Simulation summary

Crystal, System, Theory, Remark, Result
underdense amorphous InGaZnO4 of density 5.53 g/cm³, "O atom (bonded to 1 In and 3 Zn at 1.92 to 2.12 Å), melt-quench model no. 3, without defects", r2SCAN with semicore states, "such values missed their lab check; a learned potential made the glass; the sign means little, as η is near 1", oxygen-17 quadrupolar coupling C_Q 1.42 MHz
"amorphous mixed oxide of indium, gallium and zinc in the atomic proportions 1:3:6", "O atom (bonded to 2 Ga and 1 Zn at 1.82 to 2.04 Å) (the higher in coupling of 2 such), melt-quench model no. 1, without defects", HSE06 on r2SCAN geometries, such values missed their lab check; a learned potential made the glass, oxygen-17 quadrupolar coupling C_Q 5.71 MHz
non-crystalline In-Ga oxide of metal composition In:Ga = 2:1, "O atom (bonded to 2 In and 1 Ga; to 2 In and 2 Ga without the defect; 2.52 Å from the defect) at interstitial H (charge -1; as a hydroxyl; nearest metals Ga at 2.3 Å, In at 2.6 Å, Ga at 2.7 Å, In at 3.0 Å and Ga at 3.5 Å)", LAK on r2SCAN geometries, "such values missed their lab check; a learned potential made the glass; it may ionize in a larger cell; metals trap two of the electrons, and in HSE06 such forms are almost never as stable as charge +1; includes a lasting rearrangement of the glass", oxygen-17 quadrupolar coupling C_Q 4.83 MHz
non-crystalline Ga-Zn oxide of metal composition Ga:Zn = 1:1, "O atom (bonded to 3 Ga; 2.94 Å from the defect) at an O vacancy (charge 0; the missing O was bonded to 3 Ga; nearest metals Ga at 1.5 Å, Ga at 1.7 Å, Ga at 2.7 Å, Zn at 3.1 Å and Zn at 3.2 Å)", HSE06 on r2SCAN geometries, such values missed their lab check; a learned potential made the glass, oxygen-17 quadrupolar coupling C_Q 3.74 MHz
"amorphous mixed oxide of indium, gallium and zinc in the atomic proportions 4:2:3", "O atom (bonded to 1 In and 3 Zn at 1.99 to 2.11 Å), melt-quench model no. 6, without defects", LAK on r2SCAN geometries, such values missed their lab check; a learned potential made the glass, oxygen-17 quadrupolar coupling C_Q 1.49 MHz
non-crystalline In-Zn oxide of metal composition In:Zn = 2:1, "O atom (bonded to 1 In and 3 Zn at 1.93 to 2.22 Å), melt-quench model no. 1, without defects", HSE06 on r2SCAN geometries, such values missed their lab check; a learned potential made the glass, oxygen-17 quadrupolar coupling C_Q -2.58 MHz
"amorphous mixed oxide of indium, gallium and zinc in the atomic proportions 2:1:2", "O atom (bonded to 2 In, 1 Ga and 1 Zn at 1.84 to 2.30 Å), melt-quench model no. 4, without defects", r2SCAN with semicore states, such values missed their lab check; a learned potential made the glass, oxygen-17 quadrupolar coupling C_Q -3.48 MHz
"amorphous mixed oxide of indium, gallium and zinc in the atomic proportions 3:1:2", "O atom (bonded to 3 In and 1 Zn at 1.92 to 2.25 Å), melt-quench model no. 6, without defects", r2SCAN, such values missed their lab check; a learned potential made the glass, oxygen-17 quadrupolar coupling C_Q -1.97 MHz; asymmetry η_Q of the quadrupole coupling tensor 0.81
non-crystalline In-Ga oxide of metal composition In:Ga = 1:2, "O atom (bonded to 2 In and 1 Ga at 1.81 to 2.20 Å), melt-quench model no. 1, without defects", HSE06 on r2SCAN geometries, such values missed their lab check; a learned potential made the glass, oxygen-17 quadrupolar coupling C_Q 6.73 MHz
non-crystalline In-Ga oxide of metal composition In:Ga = 1:1, "O atom (bonded to 2 In and 1 Ga; 3.13 Å from the defect) at an O vacancy holding one H (charge +1; as H on metal; the missing O was bonded to 3 In and 1 Ga; nearest metals Ga at 1.9 Å, In at 2.2 Å, In at 2.5 Å, In at 2.8 Å and In at 3.2 Å)", LAK on r2SCAN geometries, such values missed their lab check; a learned potential made the glass, oxygen-17 quadrupolar coupling C_Q 5.35 MHz
"amorphous mixed oxide of indium, gallium and zinc in the atomic proportions 2:1:1", "O atom (bonded to 3 In and 1 Zn; 3.05 Å from the defect) at interstitial H (charge +1; as a hydroxyl; nearest metals Zn at 2.5 Å, In at 2.6 Å, In at 2.7 Å, In at 2.9 Å and In at 3.2 Å)", HSE06 on r2SCAN geometries, such values missed their lab check; a learned potential made the glass, oxygen-17 quadrupolar coupling C_Q -2.45 MHz
non-crystalline In-Zn oxide of metal composition In:Zn = 1:1, "O atom (bonded to 3 In; 2.71 Å from the defect) at an O vacancy holding one H (charge +1; as H on metal; the missing O was bonded to 1 In and 3 Zn; nearest metals Zn at 1.9 Å, Zn at 2.0 Å, Zn at 2.1 Å, Zn at 2.7 Å and In at 3.0 Å)", LAK on r2SCAN geometries, such values missed their lab check; a learned potential made the glass; includes a lasting rearrangement of the glass, oxygen-17 quadrupolar coupling C_Q 4.56 MHz